Simulation summary

the reaction Mo(CH2CHCH2)* → Mo* + CH2CHCH2* on Mo(111) was studied in optB88-vdW//rev-vdW-DF2 (remark: this method puts whole depositions too far uphill), where its reaction energy with each species adsorbed separately equals 0.25 eV.
Within r²SCAN + Boltzmann transport with electron-phonon scattering, D022 Al3V (I4/mmm, tetragonal) (remark: this method missed its lab check) is found to have a phonon-limited electrical resistivity along a at 295 K of 37.7 uOhm cm, a ρc(295 K), phonon-limited of 26.6 uOhm cm, a resistivity due to phonon scattering at T = 295 K (1/σ_avg, with σ averaged over directions) of 33.1 uOhm cm and a phonon-limited electron mean free path at 295 K, calculated as ρλ divided by the phonon-limited resistivity of 28.0 nm.